How well do first-principles methods describe jacutingaite (HgPt2Se3)?

Density: calculated: DFT-r2SCAN 10.64 g/cm³; r²SCAN+rVV10 10.92 g/cm³; HSE06+D3 11.4 g/cm³; DFT (LDA) 11.32 g/cm³; DFT-PBE 10.34 g/cm³ | measured: 10.9 g/cm³ (jacutingaite, synthetic)
Lattice constant c: calculated: DFT-PBE 5.457 Å; DFT (LDA) 5.179 Å; DFT-r2SCAN 5.403 Å | measured: 5.295 Å (jacutingaite, powder X-ray diffraction)
Lattice constant a: calculated: DFT (LDA) 7.329 Å; DFT-r2SCAN 7.433 Å; DFT-PBE 7.5 Å | measured: 7.348 Å (jacutingaite, powder X-ray diffraction)